Simulation summary

## NdSmAl2O6 in R32, (10-14) surface
r²SCAN results
remark: 4f levels left out
valence band maximum below the vacuum level: 6.67 eV

## Cs2CuSbO4 in P21/m, #11, (10-1)-oriented surface
r²SCAN results
valence band maximum below the vacuum level: 3.42 eV